First-principles data

crystal, space group, method, remark, "E_mix (ref. BeO and BeSe, both P63mc) [meV atom⁻¹]"
Be8Se5O3, Cm, MS2, doubtful: the cell and its end members may not have kept one structure, 315.8